Compound & System & Functional & Remark & Ru 3d5/2 binding energy (referenced to the Fermi level, calibrated to one measured line) [eV] & XPS chemical shift of Ru 3d5/2 from the substrate component [eV] \\
\hline
Ru(0001) surface with a 1/4 ML p(2×2) oxygen adlayer in hcp hollow sites & surface Ru atom (bonded to O and 9 Ru, and to Br of the adsorbate; 1.1 Å below the adsorbate-free surface's top heavy atom; one of 3 alike) beside reacted TiBr4 (split into Br3Ti (on O and Ru) and Br (on Ru)), adsorption density 0.99 nm⁻² & PBEsol ΔSCF on r2SCAN+rVV10 geometries & its lab check passed, but had no case like this; other products may be lower & 280.18 & 0.19 \\